{"formula": "tetragonal ordered LaIn₀.₅Ga₀.₅", "sg": "#123", "xc": "PBEsol", "DOS near EF (about ±0.4 eV) [states/eV per atom]": 0.711}
{"formula": "monoclinic Al₄Cu₄Mo₃", "sg": "#8", "case": "Au atom occupying a Cu lattice site (site 4 of 4), 1-in-12 replacement", "xc": "PBEsol", "DOS near EF (about ±0.4 eV) [states/eV per atom]": 0.539}
{"formula": "orthorhombic ZnTiHfN", "sg": "#63", "xc": "PBEsol", "DOS near EF (about ±0.4 eV) [states/eV per atom]": 0.442, "Voigt–Reuss–Hill shear modulus [GPa]": 110.6, "E_VRH [GPa]": 272.8, "Poisson's ratio (Hill)": 0.233, "longitudinal acoustic velocity (polycrystalline average) [km/s]": 5.788, "aggregate shear-wave velocity VS [km/s]": 3.416}
{"formula": "tetragonal IrSc₂O₆", "sg": "#136", "xc": "HSEsol+SOC", "DOS near EF (about ±0.4 eV) [states/eV per atom]": 0.288}
{"formula": "Cu3AsS4", "sg": "P-43m", "xc": "HSE06", "DOS near EF (about ±0.4 eV) [states/eV per atom]": 0.124}
{"formula": "Mg7CdRh4", "sg": "C2", "case": "middle pair", "xc": "rMS-RPBEl", "DOS near EF (about ±0.4 eV) [states/eV per atom]": 0.404}
{"formula": "rhombohedral Zr₄O", "sg": "#148", "case": "neutral missing O atom (site 1 of 2), calculated in a cell of 30 atoms", "xc": "HSE06", "DOS near EF (about ±0.4 eV) [states/eV per atom]": 0.422}
{"formula": "Ba2LaIrO6", "sg": "R-3", "case": "F substituting for O, 1 in 18", "xc": "HSEsol", "DOS near EF (about ±0.4 eV) [states/eV per atom]": 0.024, "DOS spin polarization near EF [%]": -82.44, "net spin magnetization integrated over the cell [Bohr magnetons]": 5, "largest single-site spin moment (m_max) [Bohr magnetons]": 1.020}
{"formula": "NiAs-type CuSn", "sg": "#194", "xc": "r2SCAN", "DOS near EF (about ±0.4 eV) [states/eV per atom]": 0.286}
{"formula": "tetragonal Co₉WNb₂", "sg": "#123", "case": "Mo atom occupying a Nb lattice site, 1-in-8 replacement", "xc": "r2SCAN+SOC", "DOS near EF (about ±0.4 eV) [states/eV per atom]": 0.784}
{"formula": "tetragonal Au₂Nb₃", "sg": "#139", "case": "Pt atom occupying a Nb lattice site (next to 2 Au and 12 Nb), 1-in-15 replacement", "xc": "rev-vdW-DF2", "DOS near EF (about ±0.4 eV) [states/eV per atom]": 0.722}
{"formula": "Pt12AgZn3", "sg": "P4/mmm", "case": "neutral Pt vacancy (site 3 of 5), 32-atom cell", "xc": "TM", "DOS near EF (about ±0.4 eV) [states/eV per atom]": 0.774}
{"formula": "BaMg2InGa", "sg": "I4mm", "case": "neutral C interstitial, 25-atom cell", "xc": "PBEsol", "DOS near EF (about ±0.4 eV) [states/eV per atom]": 0.492}
{"formula": "cubic W₃₁Li", "sg": "#225", "xc": "mBEEF", "DOS near EF (about ±0.4 eV) [states/eV per atom]": 0.436}
{"formula": "Ga6N3P2As", "sg": "Pm", "xc": "rev-vdW-DF2", "DOS near EF (about ±0.4 eV) [states/eV per atom]": 0.038}
{"formula": "orthorhombic Zn₂AuPt₅", "sg": "#55", "case": "neutral missing Au atom, calculated in a cell of 32 atoms", "xc": "SOGGA", "DOS near EF (about ±0.4 eV) [states/eV per atom]": 0.782}
{"formula": "Nb2MoSe6", "sg": "P-1", "xc": "GFN1-xTB (tight binding)", "remark": "doubtful: it relaxed to a cell whose proportions differ from the given one's by over 8%", "DOS near EF (about ±0.4 eV) [states/eV per atom]": 0.639}
{"formula": "hexagonal AlCrHfC", "sg": "#187", "case": "Pb atom occupying an Al lattice site (next to 6 Al and 6 Cr), 1-in-8 replacement", "xc": "PBEsol", "DOS near EF (about ±0.4 eV) [states/eV per atom]": 0.584, "DOS spin polarization near EF [%]": 16.68, "net spin magnetization integrated over the cell [Bohr magnetons]": 11.69, "largest single-site spin moment (m_max) [Bohr magnetons]": 1.384}
{"formula": "V2GaC", "sg": "P63/mmc", "case": "Al substituting for V, 1 in 16", "xc": "PBEsol", "DOS near EF (about ±0.4 eV) [states/eV per atom]": 0.532}
{"formula": "BaPdN", "sg": "P42/mmc", "xc": "r2SCAN", "DOS near EF (about ±0.4 eV) [states/eV per atom]": 0.423}
{"formula": "rhombohedral Pd₄Mg₃Sb", "sg": "#166", "case": "neutral missing Mg atom (14-fold site), calculated in a cell of 32 atoms", "xc": "rVV10", "DOS near EF (about ±0.4 eV) [states/eV per atom]": 0.371}
{"formula": "tetragonal AlTa₄Si", "sg": "#124", "xc": "HSE06", "DOS near EF (about ±0.4 eV) [states/eV per atom]": 0.444}
{"formula": "rhombohedral BiAgTe₂", "sg": "#166", "case": "P atom occupying a Te lattice site, 1-in-14 replacement", "xc": "r2SCAN", "DOS near EF (about ±0.4 eV) [states/eV per atom]": 0.309}
{"formula": "monoclinic AuY₂P₂O", "sg": "#12", "case": "S atom occupying an O lattice site, 1-in-6 replacement", "xc": "r2SCAN", "DOS near EF (about ±0.4 eV) [states/eV per atom]": 0.080}